Simulation summary

wurtzite AlN with B on 16.7% of the cation sites and Y on 16.7% of the cation sites, stress-free, one quasi-random Al32B8Y8N48 cell
functional: r²SCAN
remark: the same calculation in r2SCAN+rVV10 missed its lab check
electromechanical coupling kt²: 8.5 %

InAs (F-43m) with Sn on 1.56% of the In sites (2.8×10²⁰ cm⁻³), periodic array of neutral dopants, at the undoped r2SCAN+rVV10 lattice, no spin-orbit coupling
functional: TASK on r2SCAN geometries
remark: the same calculation in HSE06 missed its lab check
theoretical change in the band gap (undoped host with as many electrons in jellium): -0.011 eV

organosilicate glass (SiCOH) with 25% of its bridges as Si-CH2-Si (Si32C16O48H32 model), one Kr atom, at the bottleneck in one glass model, encircled by 10 Si, 3 C and 7 O atoms, centred 1.6 Å from the closest atom of the undistorted host, tightest contact 2.42 Å from guest Kr to host H
functional: rev-vdW-DF2 on r2SCAN+rVV10 geometries
remark: not checked against measurements; the glass is a bond-switching model
barrier to permeation (highest point of the easiest path through the glass, relative to the free gas): 1.60 eV
barrier to diffusion (highest point of the easiest path through the glass, relative to the lowest site): 1.88 eV

polar orthorhombic (Pca21) ZrO2 with La on 6.25% of the cation sites and compensating vacancies on 1.56% of the O sites, (111) film at +1% biaxial strain, one quasi-random Zr30La2O63 cell, single domain, axis 1 the long one and 3 along the polarization as counted from fluorite
functional: DFT-LDA
remark: not checked against measurements
piezoelectric constant e33: -1.64 C/m²
piezoelectric constant e31: -1.30 C/m²
piezoelectric constant e32: -1.75 C/m²
piezoelectric constant e15: -0.18 C/m²
piezoelectric constant e24: 0.77 C/m²

CH3NCH2 on the Ni/Si-terminated (111) surface of NiSi
functional: r2SCAN+rVV10//rev-vdW-DF2
remark: the same calculation in rev-vdW-DF2 missed its lab check
adsorption energy (negative if bound): -2.75 eV
formation energy (against CH4(g), NH3(g) and H2(g)): 0.74 eV

an isolated pair of neutral Si and Pd atoms, lowest electronic state found, relative to the separate atoms
functional: scalar-relativistic ωB97M-V
remark: not checked against measurements
interaction energy (0.5 Å apart): 1202.9 eV
interaction energy (0.6 Å apart): 686.5 eV
interaction energy (0.7 Å apart): 417.5 eV
interaction energy (0.8 Å apart): 262.2 eV
interaction energy (0.9 Å apart): 162.7 eV
interaction energy (1 Å apart): 98.78 eV

amorphous In2O3, In atom (with a share of the trapped electrons; neighbours O at 2.12, 2.17, 2.23 and 2.30 Å; nearest metal In at 3.02 Å; 2.59 Å from the defect) at interstitial H (charge -1; as a hydroxyl; nearest metals In at 2.6 Å, In at 2.7 Å, In at 2.7 Å, In at 2.8 Å and In at 2.9 Å)
functional: HSE06 on r2SCAN geometries
remark: such values missed their lab check, which had only other elements; a learned potential made the glass; it may ionize in a larger cell; metals trap two of the electrons, and in HSE06 such forms are almost never as stable as charge +1
quadrupole coupling C_Q of ¹¹⁵In: -215 MHz
field-gradient asymmetry η: 0.61

hexagonal wurtzite GaN, stress-free, uniform polarization reversal through the layered hexagonal structure
functional: r²SCAN
spontaneous polarization (half the charge switched along c): 133.5 μC/cm²

Ca3Ag8 (space group Im-3m, no. 229), structure optimized with r2SCAN
functional: GGA-PBEsol
ballistic conductance per area (across the (001) plane): 0.343 ×10¹⁵ S/m²
ballistic conductance per area (across the (110) plane): 0.351 ×10¹⁵ S/m²
ballistic conductance per area (across the (111) plane): 0.353 ×10¹⁵ S/m²

a-InGaZnO4, O atom (bonded to 1 In and 3 Zn; to 1 Ga and 3 Zn without the defect; 3.41 Å from the defect) at interstitial H (charge -1; as a hydroxyl; nearest metals Ga at 2.2 Å, Zn at 2.3 Å, Ga at 2.7 Å, Ga at 2.7 Å and In at 3.0 Å)
functional: HSE06 on r2SCAN geometries
remark: such values missed their lab check; a learned potential made the glass; metals trap two of the electrons, and in HSE06 such forms are almost never as stable as charge +1
quadrupole coupling C_Q of ¹⁷O: -2.82 MHz

clean Ru(0001) surface, Si atom (in C2H6FSi; bonded to F and 2 C, and to Ru of the surface) of reacted SiMe3F (split into C2H6FSi (on Ru) and CH3 (on Ru)), 0.99 nm⁻² coverage
functional: PBEsol ΔSCF on r2SCAN+rVV10 geometries
remark: not checked against measurements; other products may be lower
core-level Si 2p3/2 binding-energy shift (relative to Si bonded to F and 3 C in gaseous SiMe3F, after adding the adsorbate-free surface's work function): -1.42 eV

SiH2I2 on Si-terminated HfSi(210) (b < c < a setting)
functional: optB88-vdW//rev-vdW-DF2
remark: the same calculation in rev-vdW-DF2 missed its lab check on binding energies; some starts fell apart, so it may be short-lived
harmonic free energy of adsorption at 10 Pa (200 °C): -0.69 eV
harmonic free energy of adsorption at 10 Pa (300 °C): -0.42 eV
harmonic free energy of adsorption at 10 Pa (400 °C): -0.15 eV

the reaction Al(CH3CH(CH2)CH3)* → Al* + CH3CH(CH2)CH3* on Al-terminated Al3Ta(110)
functional: harmonic transition-state theory on r2SCAN+rVV10//rev-vdW-DF2
remark: the same calculation in rev-vdW-DF2 missed its lab check on barriers
log10 of the forward rate constant in s⁻¹ (200 °C): 5.4
log10 of the forward rate constant in s⁻¹ (300 °C): 6.6
log10 of the forward rate constant in s⁻¹ (400 °C): 7.5
log10 of the backward rate constant in s⁻¹ (300 °C, per site at unit coverages): 7.0

Ru at the coincidence boundary between Cu (001) and TiN (001), on the most strongly compressed Cu site, 0.83 nm²/solute, 13:9 matched surface cells, rotated 33.7°, TiN strained by 1.5%/1.5%
functional: r²SCAN
remark: not checked against measurements; an idealized interface, with no sites tried inside the TiN
segregation energy from a substitutional site in bulk Cu (negative if bound): 0.22 eV

clean Cu(111) surface, reaction Ru(EtCp)2 → C14H17Ru* + H* (by C-H scission; Ru(EtCp)2 = bis(ethylcyclopentadienyl)ruthenium) at a full inhibitor layer of 1-octanethiol (bound by OctSH → C8H17S* + ½ H2; 6.1 per nm²), less one molecule per cell,, 1.48 nm² of surface per supercell
functional: r2SCAN+rVV10
remark: not checked against measurements; a structure isn't fully relaxed; from a constrained structure, not a true saddle
transition-state energy (relative to the separated reactants): 3.24 eV
activation barrier (from the adsorbed state): 3.88 eV
shift of the transition-state energy by the inhibitor (inhibited less uninhibited surface, each at its best site): 3.28 eV

4H-SiC (space group P6_3mc, no. 186), Pd interstitial
functional: r²SCAN
distance from the Pd atom to its nearest neighbour, C (charge +2): 1.85 Å
distance from the Pd atom to its nearest neighbour, C (charge +1): 1.95 Å
distance from the Pd atom to its nearest neighbour, C (charge 0): 1.99 Å